First-principles data

| Formula | Case | Method | Remark | Harmonic wavenumber [cm-1] |
|---|---|---|---|---|
| amorphous SiO₂ with a surface OH density of 4.1 nm⁻² | band of the antisymmetric C-H stretch of CH2 bonded to C and N (the lower in wavenumber of 2 such; one mode per cell) at the reacting site before the step O-H* + (O)2Hf(NEtMe)2* → (O)3Hf(NEtMe)* + HNEtMe (earlier: Hf(NEtMe)4 binds at O-H and loses NEtMe as HNEtMe, then the grafted group loses NEtMe as HNEtMe to another O-H), in-plane cell area of 1.5 nm² | rev-vdW-DF2 | such values missed their lab check in r2SCAN+rVV10; one small patch, and a learned potential made the glass | 2875 |